Computed values

formula; symmetry; theory; remark; max. atomic moment [Bohr magnetons]; saturation magnetic polarisation Js [T]; magnitude of the spin polarization at the Fermi level [%]
HfCo; Pm-3m; DFT-r2SCAN; the magnetic order is undecided; 1.36; 0.00; 0.00